DFT results

Task: estimate the r²SCAN+rVV10 result for HfCl₄ adsorbed on the α-cristobalite SiO₂ (101) surface (4.9 single silanols nm⁻²) (coverage 0.61 per nm², intact).
Answer: q_ads (Bader, net) -0.05 e and adsorption-induced change in vacuum level, ΔE_vac 0.42 eV